First-principles data

ordered W0.25Mo0.75N (P-3m1), +2% (0001) biaxial strain, out-of-plane dimension fixed by DFT (PBE) → computed band-gap energy 0.00 eV
FeCoW2O8 (P2), +3% biaxial strain parallel to (001) by DFT (PBE) (remark: doubtful: the gap is so narrow that the bands may be crossed or inverted) → computed band-gap energy 0.05 eV
C15 ZrV2, +2.4% biaxial strain parallel to (001) by AM05 → computed band-gap energy 0.00 eV; vs expt.: unstrained ZrV2 (Fd-3m): band gap 0 eV (a metal, no gap)
NbVN2 (P-6m2) by MS2 → computed band-gap energy 0.00 eV
ordered W0.5Mo0.5N (P6_3/mmc), +3% [1-100] uniaxial strain by SCAN → computed band-gap energy 0.00 eV
ordered Mg0.5Cd0.5Co2O4 (F-43m), -0.75% biaxial strain parallel to (110) by DFT (PBE) → computed band-gap energy 0.59 eV
Au3In (P-3m1) by vdW-DF → computed band-gap energy 0.00 eV
ordered YPd4Ga0.5Al0.5 (Cmmm) by DFT (r2SCAN) → computed band-gap energy 0.00 eV